formula	space group	case	theory	remark	formation energy with Fermi level in mid gap [eV]
wurtzite GaP	P63mc	N on P's site, in the growth that favours it most	r2SCAN with HSE06 band edges	-	1.29
CaGeO3 perovskite	Pnma	interstitial Ca, in the growth that favours it most	r2SCAN with HSE06 band edges	further charges may be stable	5.22
Ca(SCN)2 (calcium thiocyanate)	C2/c	Eu_Ca center, in equilibrium with the phases into which the crystal would decompose	r2SCAN with HSE06 band edges	-	0.03
FeAl3 (iron trialuminide)	P4_2/mnm	H_i center, in the growth that favours it most	r2SCAN with HSE06 band edges	-	0.70